Calculated properties

Formula	Symmetry	Case	measured	Method	Remark	Static dielectric constant κ
Ba1 Ge3 O4	P$\bar{6}$2c, #190	-	-	PBEsol	-	13
Cd1 O4 U1	R$\bar{3}$m, #166	-	-	r2SCAN	-	22
In2 O6 Pb1 Sn1	R$\bar{3}$, #148	-	-	PBEsol	-	19
niobium oxide arsenate (NbAsO$_{5}$)	P4/nmm, #129	-	-	PBEsol	-	15
UH2O4	Cmce	-	-	PBEsol	-	11
Ag2 Br2 I2 Zn1	P1, #1	-	-	PBEsol	-	7
F2 H1 Tl1	P6$_{3}$/mmc, #194	-	-	PBEsol	-	15
Be1 Se1 Te1 Zn1	Pmm2, #25	-3% (010) biaxial strain, out-of-plane dimension fixed	-	PBEsol	doubtful	10
As1 Cs1 In1	C2/m, #12	-	-	PBEsol	doubtful	14
ordered Mg$_{0.5}$Cd$_{0.25}$Zn$_{0.25}$O	P3m1, #156	under biaxial strain of -1.2% in the (0001) plane	-	PBEsol	doubtful	8
Hg1 Mg2 S2 Se1	P3m1, #156	-	-	PBEsol	doubtful	11
Li1 Pt1 Ta1 Zn1	F$\bar{4}$3m, #216	-	-	N12	doubtful	31
Br3 In1 K1	R3, #146	-	-	PBEsol	-	12
cesium uranate (Cs$_{2}$UO$_{4}$)	I4/mmm, #139	under biaxial strain of +2.25% in the (001) plane	-	PBEsol	-	15
UBi2O6	P-3m1	-	-	r²SCAN+D4	-	44
Al1 Na1 Te2	I$\bar{4}$2d, #122	-	-	PBEsol	-	9
Na5AuAs2	R-3m	-	-	PBEsol	doubtful	20
Br2 I1 Li1	R$\bar{3}$m, #166	-	-	PBEsol	doubtful	12
tricalcium aluminate (Ca$_{3}$Al$_{2}$O$_{6}$)	I4/mmm, #139	-	Ca3Al2O6 (Pa-3): static permittivity 14.5 (ceramic, microwave frequency, sintered at 1425 C)	PBEsol	-	18
Bi1 H1 Rb1 Y1	R3m, #160	-	-	PBEsol	-	9
BeZn6Se7	R3m	-	-	PBEsol	-	10
Li4 O5 U1	I4/m, #87	under biaxial strain of +0.75% in the (001) plane	-	PBEsol	-	17
barium titanate (BaTiO$_{3}$)	P3m1, #156	-	BaTiO3 (perovskite, P4mm): static permittivity 1700 (ceramic)	PBEsol	-	33
Au1 O2 Sc1	R$\bar{3}$m, #166	-	-	r²SCAN+D3(BJ)	-	13
ordered Hg$_{0.25}$Mg$_{0.75}$S	R3m, #160	-	-	PBEsol	doubtful	9
Ca1 O6 P1 Ra1 Sc1	F$\bar{4}$3m, #216	-	-	PBEsol	-	72
Br1 Cl2 Na3	P$\bar{3}$m1, #164	-	-	PBEsol	-	6
Ag1 Mg1 Rb1 Te2	I$\bar{4}$m2, #119	-	-	PBEsol	-	11
F3 H1 Li4	Pm$\bar{3}$m, #221	-	-	PBEsol	-	10
I5 In4 Na1	R$\bar{3}$m, #166	-	-	PBEsol	doubtful	19
wurtzite aluminum phosphide	-	under biaxial strain of -1.5% in the (0001) plane	unstrained AlP (F-43m): static permittivity 9.8 (300 K)	PBEsol	-	11
Ca1 Mg1 O7 V2	C2, #5	-	-	PBEsol	-	11